DFT results

Task: estimate the DFT (r2SCAN) result for iron dioxide (P4_2nm, No. 102) (+1.6% uniaxial strain along [100]).
Answer: highest Gamma-point phonon wavenumber of the calculated cell 770.8 1/cm, maximum local spin moment 1.725 Bohr magnetons, E_strain 1.136 meV atom⁻¹ and uniaxial normal stress (compression negative) 2.637 GPa

Task: estimate the DFT (r2SCAN) result for CsRbSi2H4 (P1).
Answer: highest Gamma-point phonon wavenumber of the calculated cell 1937 1/cm and mixing energy relative to RbSiH2 and CsSiH2 in the C2 structure 1.548 meV atom⁻¹

Task: estimate the DFT-PBEsol result for MgMn3OTe3 (C2, No. 5).
Answer: highest Gamma-point phonon wavenumber of the calculated cell 422.7 1/cm

Task: estimate the DFT (r2SCAN) result for molybdenum digermanide (P6_222, No. 180).
Answer: highest Gamma-point phonon wavenumber of the calculated cell 251.0 1/cm

Task: estimate the r²SCAN+D3(BJ) result for Co2AsPO8 (P-1, No. 2).
Answer: highest Gamma-point phonon wavenumber of the calculated cell 758.5 1/cm and mixing energy relative to CoAsO4 and CoPO4 in the C2/m structure 5.721 meV atom⁻¹

Task: estimate the DFT-PBEsol result for Mg2OS (I-42d, No. 122).
Answer: highest Gamma-point phonon wavenumber of the calculated cell 492.3 1/cm

Task: estimate the HSE06+D3(BJ) result for Au2S2IBr (P1, No. 1).
Answer: highest Gamma-point phonon wavenumber of the calculated cell 464.5 1/cm and mixing energy relative to AuSBr and AuSI in the P-1 structure -2.438 meV atom⁻¹

Task: estimate the PET-MAD-S 1.6 (machine-learned potential) result for CaPd2GeAs (Fmm2).
Answer: highest Gamma-point phonon wavenumber of the calculated cell 224.1 1/cm